Simulation summary

## Zr4AsC2S [P-6m2]
r2SCAN results
formation energy: -1.38 eV per atom